Calculated properties

crystal & system & method & remark & result \\
\hline
unsupported 7-cation-layer ZrO$_2$ (110) slab cleaved from the monoclinic P21/c phase & bare & r2SCAN+rVV10 & the same calculation in HSE06 missed its lab check; the k-mesh can miss a band edge & ionization energy from the bulk VBM at the surface with the higher vacuum level 6.18 eV; ionization energy (IE) from the bulk VBM to the lower of the two faces' vacuum levels 6.11 eV \\
reaction of Ir(CH$_3$CH(CH$_2$)CH$_3$)F$_5$* with H* to form IrF$_5$* and CH$_3$CH(CH$_3$)CH$_3$* on Al/Ir-terminated IrAl(110) & - & RPBE//rev-vdW-DF2 & this method puts whole depositions too far uphill; a bond is so stretched that an adsorbate may be little more than its pieces & reaction energy for separately adsorbed reactants and products -0.73 eV \\